DFT results

3C-SiC in F-43m, F on C's site, 3C polytype, charge +2, spin 1/2, about C3v symmetry, nucleus: C with 4 Si at 1.88 to 1.89 Å, 3.57 Å from the atom with the most spin, mean of 3 alike / DD-PBE0 on HSE06 geometries (remark: probably depends on the cell's size) / ¹³C Fermi contact term a: 10.2 MHz / b(¹³C) (where A∥ = a + 2b): 0.07 MHz / atomic spin population (Voronoi partitioning): 0.001 electrons